Computed values

According to DFT (PBEsol), Au1 Ba1 Cd3 (I4mm, no. 107) has a softest optical mode frequency at q = 0 (negative if unstable) of 47.33 cm^-1.
At the CAM-B3LYP level, Cs1 K1 Li2 Se4 Zr1 (P2, no. 3) (remark: doubtful: it includes the strain energy of another functional's geometry) shows an enthalpy of mixing ΔH_mix from the C222 end members Cs₂Li₂ZrSe₄ and K₂Li₂ZrSe₄ of 4.409 meV atom⁻¹.
According to HSE06 hybrid DFT, Ba1 Mg1 Sr2 (P4/mmm, no. 123) has a bulk modulus B0 of 13 GPa.
At the HSE06 hybrid DFT level, BaCoIrAs2 (F222) shows a volume per atom of 20.1 Å³/atom.
According to HLE16, Sc2ZnHfO6 (R3) (remark: doubtful) has an electron effective mass of 3.79 m_e.
At the HLE17 level, Cd3 Hg2 S2 Te3 (Imm2, no. 44) shows a harmonic mean of the directional hole effective masses of 0.473 m_e.
At the r2SCAN meta-GGA level, Ag2 Cl6 In1 Na1 (R3, no. 146) (-1.5% biaxial strain parallel to (0001)) shows a strain-induced change in total energy of 1.657 meV atom⁻¹ and a mean biaxial stress (tension positive) of -0.720 GPa.
At the r2SCAN meta-GGA level, Ni2 Si2 Zr1 (I4/mmm, no. 139) (fixed TaNi₂Si₂ cell) (remark: without LO-TO splitting) shows a highest phonon wavenumber at q = 0 (without LO–TO splitting) of 530 cm^-1.
At the r2SCAN meta-GGA level, O5 V2 (Pmmn, no. 59) (fixed Ta₂O₅ cell) shows a mean nearest-neighbour distance of 1.748 Å and a V-site bond length averaged over the 6 nearest neighbours of 2.009 Å.
According to DFT (PBEsol), tetragonal LaSeF has a ΔHf of -3.03 eV atom⁻¹.
According to HISS, C5 Nb2 Si2 Ti1 (R3m, no. 160) has a DOS within ~0.2 eV of EF of 0.262 states/eV per atom.
According to r2SCAN meta-GGA, Cs1 Na2 Rb1 Te4 Ti1 (P2, no. 3) has a harmonic mean of the directional hole effective masses of 0.956 m_e, a max. Γ phonon freq. (computed cell) of 287.7 cm^-1 and an enthalpy of mixing ΔH_mix from the C222 end members Cs₂Na₂TiTe₄ and Rb₂Na₂TiTe₄ of -1.356 meV atom⁻¹.
According to DFT (PBEsol), Al1 Ni1 P1 (I4/mmm, no. 139) has a softest optical mode frequency at q = 0 (negative if unstable) of 82.00 cm^-1.
According to r2SCAN meta-GGA, Al1 Ca2 O6 Ta1 (Fm3̄m, no. 225) has a ΔHf of -3.36 eV atom⁻¹.
At the PBEsol+D3(BJ) level, Mg5 S1 Se1 Te3 (R3m, no. 160) (under uniaxial strain of +1.6% in the [0001] direction) shows a strain-induced change in total energy of 1.206 meV atom⁻¹ and an axial stress under uniaxial loading (tensile positive) of 0.868 GPa.
At the r2SCAN meta-GGA level, Rh1 Ta1 Ti1 W1 (F4̄3m, no. 216) shows an intrinsic resistivity at 300 K of 15.0 μΩ cm.